We ran hybrid DFT (HSE06) on the (110) facet of Fe4 Pt1 (space group I4/m) (4.6 Å film) and found that its total magnetic moment per atom is 2.74 μ_B/atom. We ran HSE06+D3(BJ) on a neutral Se-on-Ga antisite ($\mathrm{Se_{Ga}}$) (site 4 of 4) in Ga2 Se1 Te1 (space group P$\bar{1}$) (32-atom cell, from the pure elements) (remark: doubtful: it includes the strain energy of another functional's geometry) and found that its formation energy is 1.95 eV. When Ge4 La3 Pd2 (space group C2/m) is calculated with DFT-PBEsol, the electronic density of states near the Fermi level (within about 0.4 eV) is 0.575 states/eV per atom. We ran DFT (r2SCAN) on La4Cu4As3P (space group Imm2) and found that its E$_f$ is -1.09 eV atom⁻¹. When the (010) facet of Fe3 Mn2 Pd1 (space group C2/m) (5.3 Å film) is calculated with DFT-PBEsol (remark: doubtful), the mean nearest-neighbour distance is 2.460 Å, the film thickness t from the outermost nuclear positions is 3.825 Å and the closest atom–atom distance is 2.412 Å. We ran hybrid DFT (HSE06) on BNbO4 (space group F-43m) and found that its E$_f$ is -2.59 eV atom⁻¹. We ran r2SCAN+rVV10 on a neutral vacancy on the Cu sublattice ($\mathrm{V_{Cu}}$) in Cu1 Mn1 Se2 Tl1 (space group I$\bar{4}$m2) (25-atom cell, from the pure elements) (remark: not the ground state; doubtful: it includes the strain energy of another functional's geometry) and found that its formation energy is 0.10 eV. When a sheet of NbWMoSe6 (space group Cm) (1 layer) is calculated with rVV10, the WF is 5.43 eV. When a neutral Ti-on-Sc antisite ($\mathrm{Ti_{Sc}}$) in Hf2 Sc1 Ti1 Zr4 (space group P4/mmm) (32-atom cell, from the pure elements) is calculated with DFT-PBEsol, the formation energy is 0.10 eV. When Ba1 Mn2 Sn2 (space group I4/mmm) is calculated with DFT (LDA), the electronic density of states near the Fermi level (within about 0.4 eV) is 0.611 states/eV per atom and the largest single-site spin moment (m$_{max}$) is 3.273 μB. When undoped YCuO2 (phase not stated) is measured, the optical gap is 3.5 eV. When S substituting for O in delafossite YCuO2 (space group R-3m) (1 in 26) is calculated with DD-RSH-CAM, the computed largest E$_g$ near the Fermi energy is 5.065 eV and the computed E$_{gap}$ (HOMO-LUMO) is 5.065 eV. When the (110) surface of Zr2TiCu (space group P4/mmm) (10.8 Å film) is calculated with MS-PBEl (remark: doubtful: it includes the strain energy of another functional's geometry), the surface energy is 1.70 J m-2. We ran hybrid DFT (HSE06) on a 2D form of Ca1 I3 Tl1 (space group P2$_1$/m) (1 layer) and found that its CBM effective mass is 1.30 m₀. We ran hybrid DFT (HSE06) on Pb substituting for In ($\mathrm{Pb_{In}}$) (site 2 of 3) in Al2 In3 N3 P2 (space group Cm) (1 in 9) and found that its computed largest E$_g$ near the Fermi energy is 0.381 eV and its computed E$_{gap}$ (HOMO-LUMO) is 0.000 eV. When Ca2 H6 Ru1 (space group Fm$\bar{3}$m) is calculated with MACE-MPA-0 (machine-learned potential), the E$_f$ is -0.67 eV atom⁻¹. We ran DFT (r2SCAN) on C5 Ta2 Ti2 W1 (space group R3m) and found that its electronic density of states near the Fermi level (within about 0.4 eV) is 0.295 states/eV per atom. We ran DFT-PBEsol on the (101) facet of Ga2 Mo2 Ti1 (space group P4/mbm) (9.1 Å film) (remark: doubtful: the cells may differ in a second way, such as a distortion that only some of them made, so their differences needn't come from the stated change) and found that its surface energy is 2.43 J m-2. We ran PET-MAD-S 1.6 (machine-learned potential) on Hf1 Mg3 Sc4 (space group P4/mmm) and found that its E$_f$ is 0.00 eV atom⁻¹. When the (001) facet of Mo1 Nb1 Si1 (space group Pnma) (8.0 Å film) is calculated with r2SCAN+rVV10, the surface energy is 2.81 J m-2. When a sheet of InGa5Se2S4 (space group Cm) (1 layer) is calculated with r2SCAN+D3(BJ), the E$_f$ is -0.71 eV atom⁻¹. We ran r2SCAN+rVV10 on S substituting for I ($\mathrm{S_{I}}$) in H1 I1 O1 Sr1 (space group P6$_3$mc) (1 in 8) and found that its substitutional energy is 2.42 eV. When S substituting for F (3-fold site) in KCd2F5 (space group Immm) (1 in 20) is calculated with DFT (LDA) (remark: doubtful: it includes the strain energy of another functional's geometry), the substitutional energy is 5.04 eV. When S substituting for P (site 3 of 4) in In5Ga2P4As3 (space group Cm) (1 in 12) is calculated with SevenNet-l3i5 (machine-learned potential), the substitutional energy is -0.53 eV. When Pt substituting for Fe in Fe2Co3Ni3 (space group P-1) (1 in 8) is calculated with DFT (r2SCAN) (remark: doubtful: it includes the strain energy of another functional's geometry), the substitutional energy is -0.53 eV. We ran hybrid DFT (HSE06) on Sn substituting for Hf (site 3 of 5) in Hf4InN (space group P2/m) (6.25% Sn) (remark: doubtful: the average over energy may be far from the value at the Fermi level itself, and can even change the other way) and found that its electronic density of states near the Fermi level (within about 0.4 eV) is 0.426 states/eV per atom. We ran sX-LDA on the (010) facet of F1 Fr1 O2 Se1 (space group P2$_1$/m) (9.9 Å film) and found that its computed band gap is 4.73 eV. When a neutral vacancy on the S sublattice ($\mathrm{V_{S}}$) in Hf3 S2 Se6 Ti1 (space group C2/m) (36-atom cell, from the pure elements) is calculated with rVV10, the formation energy is 3.34 eV. When Sn substituting for P ($\mathrm{Sn_{P}}$) in Cd2 Ge1 P4 Si1 (space group I$\bar{4}$) (1 in 20) is calculated with r2SCAN+D3(BJ), the total spin magnetic moment of the cell is 1 μB and the largest single-site spin moment (m$_{max}$) is 0.123 μB. When the (100) facet of As5 La1 Y4 (space group C2/m) (11.9 Å film) is calculated with rMS-RPBEl (remark: doubtful: it includes the strain energy of another functional's geometry), the surface energy is 1.53 J m-2. We ran DFT (r2SCAN) on the (110) facet of Cd1 Hg1 Te2 (space group I$\bar{4}$2d) (11.5 Å film) and found that its valence band maximum below the vacuum level is 5.28 eV. We ran DFT (r2SCAN) on a neutral vacancy on the Au sublattice ($\mathrm{V_{Au}}$) in Au1 Mg3 Pt2 (space group P4/mmm) (54-atom cell) and found that its average outward displacement of the defect's nearest neighbors is -0.020 Å and its greatest distance moved by any host atom is 0.027 Å. We ran DFT (r2SCAN) on Ge4 Hf1 Mo2 Zr3 (space group Amm2) and found that its density is 8.758 g cm⁻³, its mean nearest-neighbour distance is 2.617 Å, its unit-cell parameter a is 3.816 Å, its unit-cell parameter b is 9.641 Å, its lattice constant c is 9.632 Å and its avg. distance from Hf to its 6 NNs is 2.776 Å.